Calculations on an Al-on-Ga substitution in wurtzite GaN (net charge 0 e) with DFT (r2SCAN) (remark: such values missed their lab check) yield a ΔE_B(N 1s) relative to the perfect crystal (initial state, mean of 4 atoms 1.9 Å from the defect centre) of -0.20 eV and a ΔE_B(N 1s) w.r.t. perfect bulk (initial-state approx., 1 atom, 3.2 Å from defect center) of -0.03 eV.
Calculations on a Zn atom (bonded to 5 O; 3.02 Å from the defect) at an O vacancy holding one H (charge -1; as H on metal; the missing O was bonded to 1 In, 2 Ga and 1 Zn; nearest metals Ga at 1.7 Å, Ga at 1.7 Å, Zn at 1.9 Å, In at 2.6 Å and Ga at 3.2 Å) in non-crystalline In–Ga–Zn oxide with [In]:[Ga]:[Zn] = 1:3:6 with LAK on r2SCAN geometries (remark: such values missed their lab check; a learned potential made the glass; metals trap two of the electrons, and in HSE06 such forms are almost never as stable as charge +1) yield a C_Q(⁶⁷Zn) of 23.9 MHz.